Simulation summary

r2SCAN meta-GGA predicts that neutral Ge on the Ca site in trigonal Ca₃AuAl₃Ge₂ [P31m] (27-site supercell) has a mean outward shift of the defect site's first shell of neighbours of -0.033 Å and a largest shift of a host atom of 0.163 Å. r2SCAN meta-GGA gives neutral Y on the La site in rhombohedral LaYBi₂ [R3̄m] (28-site supercell) a mean outward shift of the defect site's first shell of neighbours of -0.071 Å and a largest shift of a host atom of 0.073 Å. r2SCAN meta-GGA predicts that a neutral Sc-site vacancy in cubic Sc₆In₂O [Fm3̄m] (36-site supercell) has a mean outward shift of the defect site's first shell of neighbours of 0.109 Å and a largest shift of a host atom of 0.117 Å. r2SCAN meta-GGA predicts that a neutral C-site vacancy in trigonal Ta₅VCN₅ [P3m1] (48-site supercell) has a mean outward shift of the defect site's first shell of neighbours of 0.034 Å and a largest shift of a host atom of 0.036 Å. r2SCAN meta-GGA predicts that a neutral Al-site vacancy (5-fold site) in tetragonal Sr₂Pt₄GaAl₃ [P4̄m2] (30-site supercell) has a mean outward shift of the defect site's first shell of neighbours of -0.034 Å and a largest shift of a host atom of 0.426 Å. r2SCAN meta-GGA predicts that a neutral Ag vacancy in Hf2ZrAgN [P4/mmm] (30-atom cell) has a mean outward shift of the defect site's first shell of neighbours of -0.005 Å and a largest shift of a host atom of 0.537 Å. r2SCAN meta-GGA gives a neutral N-site vacancy (next to 2 Hf and 4 Ti) in tetragonal Hf₃TiN₄ [P4/mmm] (32-site supercell) a mean outward shift of the defect site's first shell of neighbours of 0.025 Å and a largest shift of a host atom of 0.040 Å. r2SCAN meta-GGA predicts that a neutral In-site vacancy (site 3 of 5) in tetragonal La₂CuIn₇ [P4mm] (30-site supercell) has a mean outward shift of the defect site's first shell of neighbours of -0.367 Å and a largest shift of a host atom of 0.543 Å. HSE06 hybrid DFT gives a neutral Se-site vacancy in orthorhombic Mg₃CdS₂Se₂ [Cmm2] (32-site supercell) a mean outward shift of the defect site's first shell of neighbours of -0.271 Å and a largest shift of a host atom of 0.844 Å. HSE06 hybrid DFT predicts that a neutral Se-site vacancy (next to 2 Cd and 2 Mg) in monoclinic MgCd₂SeTe₂ [Cm] (36-site supercell) has a mean outward shift of the defect site's first shell of neighbours of -0.155 Å and a largest shift of a host atom of 0.813 Å. r2SCAN meta-GGA gives neutral Hf on the Ta site (site 3 of 3) in trigonal HfTa₃Nb₂N₆ [P3m1] (48-site supercell) a mean outward shift of the defect site's first shell of neighbours of 0.034 Å and a largest shift of a host atom of 0.037 Å. r2SCAN meta-GGA predicts that a neutral Ni-site vacancy (next to 4 Co, 4 Fe and 4 Ni) in orthorhombic FeCo₂PtNi₄ [Pmmm] (32-site supercell) has a mean outward shift of the defect site's first shell of neighbours of -0.023 Å and a largest shift of a host atom of 0.035 Å.